First-principles data

At the r2SCAN + Boltzmann transport with a constant mean free path level, C15 Al2Sc in Fd-3m (structure optimized with r2SCAN) (remark: not checked against measurements) shows a Δρ⊥/ρ0 (orbital, averaged over three axes, Bλ = 100 T·nm) of 1.3 %, a Δρ⊥/ρ0 (orbital, averaged over three axes, Bλ = 1000 T·nm) of 41 %, a longitudinal orbital magnetoresistance Δρ/ρ at Bℓ = 100 T nm, averaged over three axes of 0.91 % and a longitudinal orbital magnetoresistance Δρ/ρ at Bℓ = 1000 T nm, averaged over three axes of 24 %.

According to PBEsol + Boltzmann transport with a constant mean free path, CaPtSi in P213 (structure optimized with r2SCAN) (remark: not checked against measurements) has a Δρ⊥/ρ0 (orbital, averaged over three axes, Bλ = 100 T·nm) of 0.85 %, a Δρ⊥/ρ0 (orbital, averaged over three axes, Bλ = 1000 T·nm) of 39 %, a longitudinal orbital magnetoresistance Δρ/ρ at Bℓ = 100 T nm, averaged over three axes of 0.38 % and a longitudinal orbital magnetoresistance Δρ/ρ at Bℓ = 1000 T nm, averaged over three axes of 7.2 %.

According to r2SCAN + SOC + Boltzmann transport with a constant mean free path, B2 MgTl (structure optimized with r2SCAN) (remark: not checked against measurements) has a Δρ⊥/ρ0 (orbital, averaged over three axes, Bλ = 100 T·nm) of 1.5 %, a Δρ⊥/ρ0 (orbital, averaged over three axes, Bλ = 1000 T·nm) of 37 %, a longitudinal orbital magnetoresistance Δρ/ρ at Bℓ = 100 T nm, averaged over three axes of 0.62 % and a longitudinal orbital magnetoresistance Δρ/ρ at Bℓ = 1000 T nm, averaged over three axes of 12 %.

According to r2SCAN + Boltzmann transport with a constant mean free path, Zr5ZnSn3 in P63/mcm (structure optimized with r2SCAN) (remark: not checked against measurements) has a Δρ⊥/ρ0 (orbital, averaged over three axes, Bλ = 100 T·nm) of 3.3 %, a Δρ⊥/ρ0 (orbital, averaged over three axes, Bλ = 1000 T·nm) of 75 %, a longitudinal orbital magnetoresistance Δρ/ρ at Bℓ = 100 T nm, averaged over three axes of 1.9 % and a longitudinal orbital magnetoresistance Δρ/ρ at Bℓ = 1000 T nm, averaged over three axes of 32 %.

According to r2SCAN + SOC + Boltzmann transport with a constant mean free path, BiReO4 in Cmcm (r2SCAN-optimized geometry with lattice parameters a < c < b) (remark: not checked against measurements) has a Δρ⊥/ρ0 (orbital, averaged over three axes, Bλ = 100 T·nm) of 0.82 %, a Δρ⊥/ρ0 (orbital, averaged over three axes, Bλ = 1000 T·nm) of 26 %, a longitudinal orbital magnetoresistance Δρ/ρ at Bℓ = 100 T nm, averaged over three axes of 0.31 % and a longitudinal orbital magnetoresistance Δρ/ρ at Bℓ = 1000 T nm, averaged over three axes of 6.8 %.

At the r2SCAN + Boltzmann transport with a constant mean free path level, CaPtGa in Pnma (structure optimized with r2SCAN, axes chosen so that c > a > b) (remark: not checked against measurements) shows a Δρ⊥/ρ0 (orbital, averaged over three axes, Bλ = 100 T·nm) of 4.0 %, a Δρ⊥/ρ0 (orbital, averaged over three axes, Bλ = 1000 T·nm) of 74 %, a longitudinal orbital magnetoresistance Δρ/ρ at Bℓ = 100 T nm, averaged over three axes of 2.1 % and a longitudinal orbital magnetoresistance Δρ/ρ at Bℓ = 1000 T nm, averaged over three axes of 34 %.

According to LAK + Boltzmann transport with a constant mean free path, V2GeC in P63/mmc (structure optimized with r2SCAN) (remark: not checked against measurements) has a Δρ⊥/ρ0 (orbital, averaged over three axes, Bλ = 100 T·nm) of 0.82 %, a Δρ⊥/ρ0 (orbital, averaged over three axes, Bλ = 1000 T·nm) of 35 %, a longitudinal orbital magnetoresistance Δρ/ρ at Bℓ = 100 T nm, averaged over three axes of 0.22 % and a longitudinal orbital magnetoresistance Δρ/ρ at Bℓ = 1000 T nm, averaged over three axes of 6.3 %.

At the PBEsol + Boltzmann transport with a constant mean free path level, γ-TiCu in P4/nmm (r2SCAN structure) (remark: not checked against measurements) shows a Δρ⊥/ρ0 (orbital, averaged over three axes, Bλ = 100 T·nm) of 0.51 %, a Δρ⊥/ρ0 (orbital, averaged over three axes, Bλ = 1000 T·nm) of 19 %, a longitudinal orbital magnetoresistance Δρ/ρ at Bℓ = 100 T nm, averaged over three axes of 0.25 % and a longitudinal orbital magnetoresistance Δρ/ρ at Bℓ = 1000 T nm, averaged over three axes of 9.0 %.

At the r2SCAN + SOC + Boltzmann transport with a constant mean free path level, Pd4S in P-421c (structure optimized with r2SCAN) (remark: not checked against measurements) shows a Δρ⊥/ρ0 (orbital, averaged over three axes, Bλ = 100 T·nm) of 1.4 %, a Δρ⊥/ρ0 (orbital, averaged over three axes, Bλ = 1000 T·nm) of 40 %, a longitudinal orbital magnetoresistance Δρ/ρ at Bℓ = 100 T nm, averaged over three axes of 0.64 % and a longitudinal orbital magnetoresistance Δρ/ρ at Bℓ = 1000 T nm, averaged over three axes of 13 %.

According to r2SCAN + Boltzmann transport with a constant mean free path, NbNiSi in Pnma (structure optimized with r2SCAN, axes chosen so that c > a > b) (remark: not checked against measurements) has a Δρ⊥/ρ0 (orbital, averaged over three axes, Bλ = 100 T·nm) of 2.4 %, a Δρ⊥/ρ0 (orbital, averaged over three axes, Bλ = 1000 T·nm) of 54 %, a longitudinal orbital magnetoresistance Δρ/ρ at Bℓ = 100 T nm, averaged over three axes of 1.5 % and a longitudinal orbital magnetoresistance Δρ/ρ at Bℓ = 1000 T nm, averaged over three axes of 28 %.

According to r2SCAN + SOC + Boltzmann transport with a constant mean free path, Ca6Ag16N in Im-3m (r2SCAN structure) (remark: not checked against measurements) has a Δρ⊥/ρ0 (orbital, averaged over three axes, Bλ = 100 T·nm) of 9.0 %, a Δρ⊥/ρ0 (orbital, averaged over three axes, Bλ = 1000 T·nm) of 130 %, a longitudinal orbital magnetoresistance Δρ/ρ at Bℓ = 100 T nm, averaged over three axes of 5.8 % and a longitudinal orbital magnetoresistance Δρ/ρ at Bℓ = 1000 T nm, averaged over three axes of 59 %.

At the PBEsol + Boltzmann transport with a constant mean free path level, L21 Pd2ScAl (structure optimized with r2SCAN) (remark: not checked against measurements; the lattice has imaginary phonons at 295 K in one or more functionals) shows a Δρ⊥/ρ0 (orbital, averaged over three axes, Bλ = 100 T·nm) of 0.90 %, a Δρ⊥/ρ0 (orbital, averaged over three axes, Bλ = 1000 T·nm) of 26 %, a longitudinal orbital magnetoresistance Δρ/ρ at Bℓ = 100 T nm, averaged over three axes of 0.27 % and a longitudinal orbital magnetoresistance Δρ/ρ at Bℓ = 1000 T nm, averaged over three axes of 6.9 %.

According to HSE06 + Boltzmann transport with a constant mean free path, TiOsSi in Ima2 (DFT-r2SCAN optimised structure, c0 < a0 < b0) (remark: not checked against measurements) has a Δρ⊥/ρ0 (orbital, averaged over three axes, Bλ = 100 T·nm) of 1.8 %, a Δρ⊥/ρ0 (orbital, averaged over three axes, Bλ = 1000 T·nm) of 56 %, a longitudinal orbital magnetoresistance Δρ/ρ at Bℓ = 100 T nm, averaged over three axes of 0.43 % and a longitudinal orbital magnetoresistance Δρ/ρ at Bℓ = 1000 T nm, averaged over three axes of 9.1 %.

At the r2SCAN + SOC + Boltzmann transport with a constant mean free path level, BaMo3Se3 in P63/m (structure optimized with r2SCAN) (remark: not checked against measurements) shows a Δρ⊥/ρ0 (orbital, averaged over three axes, Bλ = 100 T·nm) of 1.9 %, a Δρ⊥/ρ0 (orbital, averaged over three axes, Bλ = 1000 T·nm) of 58 %, a longitudinal orbital magnetoresistance Δρ/ρ at Bℓ = 100 T nm, averaged over three axes of 0.74 % and a longitudinal orbital magnetoresistance Δρ/ρ at Bℓ = 1000 T nm, averaged over three axes of 20 %.

At the LAK + Boltzmann transport with a constant mean free path level, Pd13Tl9 in P-3m1 (r2SCAN structure) (remark: not checked against measurements) shows a Δρ⊥/ρ0 (orbital, averaged over three axes, Bλ = 100 T·nm) of 8.0 %, a Δρ⊥/ρ0 (orbital, averaged over three axes, Bλ = 1000 T·nm) of 110 %, a longitudinal orbital magnetoresistance Δρ/ρ at Bℓ = 100 T nm, averaged over three axes of 4.4 % and a longitudinal orbital magnetoresistance Δρ/ρ at Bℓ = 1000 T nm, averaged over three axes of 43 %.

At the r2SCAN + SOC + Boltzmann transport with a constant mean free path level, CrB-type TaB (DFT-r2SCAN optimised structure, c0 < a0 < b0) (remark: not checked against measurements) shows a Δρ⊥/ρ0 (orbital, averaged over three axes, Bλ = 100 T·nm) of 1.3 %, a Δρ⊥/ρ0 (orbital, averaged over three axes, Bλ = 1000 T·nm) of 50 %, a longitudinal orbital magnetoresistance Δρ/ρ at Bℓ = 100 T nm, averaged over three axes of 0.78 % and a longitudinal orbital magnetoresistance Δρ/ρ at Bℓ = 1000 T nm, averaged over three axes of 23 %.

According to PBEsol + Boltzmann transport with a constant mean free path, CaRh2Si2 in I4/mmm (structure optimized with r2SCAN) (remark: not checked against measurements) has a Δρ⊥/ρ0 (orbital, averaged over three axes, Bλ = 100 T·nm) of 0.68 %, a Δρ⊥/ρ0 (orbital, averaged over three axes, Bλ = 1000 T·nm) of 18 %, a longitudinal orbital magnetoresistance Δρ/ρ at Bℓ = 100 T nm, averaged over three axes of 0.16 % and a longitudinal orbital magnetoresistance Δρ/ρ at Bℓ = 1000 T nm, averaged over three axes of 8.0 %.

According to r2SCAN + Boltzmann transport with a constant mean free path, β-NbPd3 in Pmmn (DFT-r2SCAN optimised structure, c0 < a0 < b0) (remark: not checked against measurements) has a Δρ⊥/ρ0 (orbital, averaged over three axes, Bλ = 100 T·nm) of 1.6 %, a Δρ⊥/ρ0 (orbital, averaged over three axes, Bλ = 1000 T·nm) of 53 %, a longitudinal orbital magnetoresistance Δρ/ρ at Bℓ = 100 T nm, averaged over three axes of 0.50 % and a longitudinal orbital magnetoresistance Δρ/ρ at Bℓ = 1000 T nm, averaged over three axes of 8.9 %.

According to LAK + Boltzmann transport with a constant mean free path, Ti2CdC MAX phase (structure optimized with r2SCAN) (remark: not checked against measurements) has a Δρ⊥/ρ0 (orbital, averaged over three axes, Bλ = 100 T·nm) of 1.1 %, a Δρ⊥/ρ0 (orbital, averaged over three axes, Bλ = 1000 T·nm) of 45 %, a longitudinal orbital magnetoresistance Δρ/ρ at Bℓ = 100 T nm, averaged over three axes of 0.49 % and a longitudinal orbital magnetoresistance Δρ/ρ at Bℓ = 1000 T nm, averaged over three axes of 9.1 %.

At the r2SCAN + Boltzmann transport with a constant mean free path level, LiIr3 in Imm2 (r2SCAN-optimized geometry with lattice parameters a < c < b) (remark: not checked against measurements) shows a Δρ⊥/ρ0 (orbital, averaged over three axes, Bλ = 100 T·nm) of 0.77 %, a Δρ⊥/ρ0 (orbital, averaged over three axes, Bλ = 1000 T·nm) of 27 %, a longitudinal orbital magnetoresistance Δρ/ρ at Bℓ = 100 T nm, averaged over three axes of 0.22 % and a longitudinal orbital magnetoresistance Δρ/ρ at Bℓ = 1000 T nm, averaged over three axes of 6.8 %.

According to r2SCAN + Boltzmann transport with a constant mean free path, full-Heusler Ni2TiSn (structure optimized with r2SCAN) (remark: not checked against measurements; the lattice has imaginary phonons at 295 K in one or more functionals) has a Δρ⊥/ρ0 (orbital, averaged over three axes, Bλ = 100 T·nm) of 0.56 %, a Δρ⊥/ρ0 (orbital, averaged over three axes, Bλ = 1000 T·nm) of 35 %, a longitudinal orbital magnetoresistance Δρ/ρ at Bℓ = 100 T nm, averaged over three axes of 0.16 % and a longitudinal orbital magnetoresistance Δρ/ρ at Bℓ = 1000 T nm, averaged over three axes of 2.7 %.

According to PBEsol + Boltzmann transport with a constant mean free path, HfCuSi2 in P4/nmm (structure optimized with r2SCAN) (remark: not checked against measurements) has a Δρ⊥/ρ0 (orbital, averaged over three axes, Bλ = 100 T·nm) of 2.0 %, a Δρ⊥/ρ0 (orbital, averaged over three axes, Bλ = 1000 T·nm) of 52 %, a longitudinal orbital magnetoresistance Δρ/ρ at Bℓ = 100 T nm, averaged over three axes of 1.1 % and a longitudinal orbital magnetoresistance Δρ/ρ at Bℓ = 1000 T nm, averaged over three axes of 18 %.

At the r2SCAN + Boltzmann transport with a constant mean free path level, L21 Ni2TaAl (structure optimized with r2SCAN) (remark: not checked against measurements; the lattice has imaginary phonons at 295 K in one or more functionals) shows a Δρ⊥/ρ0 (orbital, averaged over three axes, Bλ = 100 T·nm) of 0.59 %, a Δρ⊥/ρ0 (orbital, averaged over three axes, Bλ = 1000 T·nm) of 34 %, a longitudinal orbital magnetoresistance Δρ/ρ at Bℓ = 100 T nm, averaged over three axes of 0.23 % and a longitudinal orbital magnetoresistance Δρ/ρ at Bℓ = 1000 T nm, averaged over three axes of 4.5 %.

According to PBEsol + Boltzmann transport with a constant mean free path, fluorite-type PtAl2 in Fm-3m (structure optimized with r2SCAN) (remark: not checked against measurements) has a Δρ⊥/ρ0 (orbital, averaged over three axes, Bλ = 100 T·nm) of 0.36 %, a Δρ⊥/ρ0 (orbital, averaged over three axes, Bλ = 1000 T·nm) of 14 %, a longitudinal orbital magnetoresistance Δρ/ρ at Bℓ = 100 T nm, averaged over three axes of 0.33 % and a longitudinal orbital magnetoresistance Δρ/ρ at Bℓ = 1000 T nm, averaged over three axes of 9.6 %.

At the LAK + Boltzmann transport with a constant mean free path level, ReGe2 in C2/m (r2SCAN-optimized geometry with lattice parameters b < c < a) (remark: not checked against measurements) shows a Δρ⊥/ρ0 (orbital, averaged over three axes, Bλ = 100 T·nm) of 2.4 %, a Δρ⊥/ρ0 (orbital, averaged over three axes, Bλ = 1000 T·nm) of 66 %, a longitudinal orbital magnetoresistance Δρ/ρ at Bℓ = 100 T nm, averaged over three axes of 0.84 % and a longitudinal orbital magnetoresistance Δρ/ρ at Bℓ = 1000 T nm, averaged over three axes of 15 %.

At the LAK + Boltzmann transport with a constant mean free path level, V2P in Pnma (structure optimized with r2SCAN, axes chosen so that c > a > b) (remark: not checked against measurements) shows a Δρ⊥/ρ0 (orbital, averaged over three axes, Bλ = 100 T·nm) of 2.4 %, a Δρ⊥/ρ0 (orbital, averaged over three axes, Bλ = 1000 T·nm) of 50 %, a longitudinal orbital magnetoresistance Δρ/ρ at Bℓ = 100 T nm, averaged over three axes of 1.3 % and a longitudinal orbital magnetoresistance Δρ/ρ at Bℓ = 1000 T nm, averaged over three axes of 24 %.

According to PBEsol + Boltzmann transport with a constant mean free path, Li2AgAl in F-43m (structure optimized with r2SCAN) (remark: not checked against measurements) has a Δρ⊥/ρ0 (orbital, averaged over three axes, Bλ = 100 T·nm) of 0.47 %, a Δρ⊥/ρ0 (orbital, averaged over three axes, Bλ = 1000 T·nm) of 17 %, a longitudinal orbital magnetoresistance Δρ/ρ at Bℓ = 100 T nm, averaged over three axes of 0.25 % and a longitudinal orbital magnetoresistance Δρ/ρ at Bℓ = 1000 T nm, averaged over three axes of 8.7 %.

At the r2SCAN + Boltzmann transport with a constant mean free path level, ThCr2Si2-type BaRu2As2 in I4/mmm (structure optimized with r2SCAN) (remark: not checked against measurements) shows a Δρ⊥/ρ0 (orbital, averaged over three axes, Bλ = 100 T·nm) of 0.43 %, a Δρ⊥/ρ0 (orbital, averaged over three axes, Bλ = 1000 T·nm) of 24 %, a longitudinal orbital magnetoresistance Δρ/ρ at Bℓ = 100 T nm, averaged over three axes of 0.14 % and a longitudinal orbital magnetoresistance Δρ/ρ at Bℓ = 1000 T nm, averaged over three axes of 4.7 %.

According to PBEsol + Boltzmann transport with a constant mean free path, PdTeI in P42/mmc (structure optimized with r2SCAN) (remark: not checked against measurements; without dispersion, so weakly bound layers or chains may lie too far apart) has a Δρ⊥/ρ0 (orbital, averaged over three axes, Bλ = 100 T·nm) of 1.1 %, a Δρ⊥/ρ0 (orbital, averaged over three axes, Bλ = 1000 T·nm) of 47 %, a longitudinal orbital magnetoresistance Δρ/ρ at Bℓ = 100 T nm, averaged over three axes of 0.57 % and a longitudinal orbital magnetoresistance Δρ/ρ at Bℓ = 1000 T nm, averaged over three axes of 13 %.

According to HSE06 + Boltzmann transport with a constant mean free path, BaPd2Bi2 in P21/m (structure optimized with r2SCAN, axes chosen so that c > a > b) (remark: not checked against measurements; without dispersion, so weakly bound layers or chains may lie too far apart) has a Δρ⊥/ρ0 (orbital, averaged over three axes, Bλ = 100 T·nm) of 3.3 %, a Δρ⊥/ρ0 (orbital, averaged over three axes, Bλ = 1000 T·nm) of 66 %, a longitudinal orbital magnetoresistance Δρ/ρ at Bℓ = 100 T nm, averaged over three axes of 1.7 % and a longitudinal orbital magnetoresistance Δρ/ρ at Bℓ = 1000 T nm, averaged over three axes of 24 %.

At the LAK + Boltzmann transport with a constant mean free path level, Zr3AlN in Cmcm (r2SCAN-optimized geometry with lattice parameters a < c < b) (remark: not checked against measurements) shows a Δρ⊥/ρ0 (orbital, averaged over three axes, Bλ = 100 T·nm) of 1.9 %, a Δρ⊥/ρ0 (orbital, averaged over three axes, Bλ = 1000 T·nm) of 57 %, a longitudinal orbital magnetoresistance Δρ/ρ at Bℓ = 100 T nm, averaged over three axes of 0.70 % and a longitudinal orbital magnetoresistance Δρ/ρ at Bℓ = 1000 T nm, averaged over three axes of 15 %.

According to LAK + Boltzmann transport with a constant mean free path, Al8Mo3 in C2/m (structure optimized with r2SCAN, axes chosen so that c > a > b) (remark: not checked against measurements; its Fermi surface is small, so slight doping could change this greatly; it has a gap, or nearly one, in some functional, so may be no metal) has a Δρ⊥/ρ0 (orbital, averaged over three axes, Bλ = 100 T·nm) of 3.6 %, a Δρ⊥/ρ0 (orbital, averaged over three axes, Bλ = 1000 T·nm) of 200 %, a longitudinal orbital magnetoresistance Δρ/ρ at Bℓ = 100 T nm, averaged over three axes of 0.57 % and a longitudinal orbital magnetoresistance Δρ/ρ at Bℓ = 1000 T nm, averaged over three axes of 4.4 %.